First-principles data

| Formula | Space group | Case | Method | Remark | Result |
|---|---|---|---|---|---|
| YScIrZn | F-43m, #216 | - | optB88-vdW | doubtful: it includes the strain energy of another functional's geometry | formation energy per atom -0.72 eV atom⁻¹ |
| Cs2ZrCl4Br2 | C2/m, #12 | - | HSEsol | doubtful | conduction-band effective mass 2.23 m0 |
| antiperovskite Sc3InN | Pm-3m, #221 | - | DFT-PBEsol | - | density of electronic states g(E) within roughly 0.4 eV on either side of the Fermi level 0.462 states/eV per atom |
| SnPtGe | F-43m, #216 | neutral missing Sn atom (VSn), calculated in a cell of 24 atoms | MS-B86bl | - | density of electronic states g(E) within roughly 0.4 eV on either side of the Fermi level 0.352 states/eV per atom |